Simulation summary

With r2SCAN, we obtain for tetragonal KCu2SeS (space group I4mm) an average volume per atom of 20 Å^3/atom.